Calculated properties

TiTaMn4 (space group F-43m) | r2SCAN | shear modulus G 94.6 GPa | Young modulus 229 GPa | negative ratio of transverse to axial strain 0.21 | D_calc 9.14 g/cm3 | bulk modulus of elasticity 130 GPa | universal anisotropy index (5G_V/G_R + K_V/K_R − 6) 0.00